Simulation summary

* otherwise Br-covered Si(001) with a (2×1) reconstruction, reaction Si2H6(g) → SiH3* + SiH3* (dissociative adsorption) at the two atoms of one dimer (bare Si and bare Si), 2.36 nm² cell: r²SCAN+rVV10 Si-Si distance at the transition state (a bond that the reaction forms, shorter of two) 2.61 Å, Si-Si distance at the transition state (a bond that the reaction forms, longer of two) 2.78 Å, R(Si-Si) in the transition-state geometry, bond broken 2.55 Å, lower bound on the imaginary frequency of the transition state 180 cm^-1